DFT results

With optB88-vdW//rev-vdW-DF2, we obtain for the reaction Ru(C2H5)Cp(CO)2* → Ru(cyclo[CCHCHCHCH])(C2H5)(CO)2* + H* on Ru(10-15) (remark: this method puts whole depositions too far uphill) a reaction energy (each species adsorbed separately) of -1.33 eV.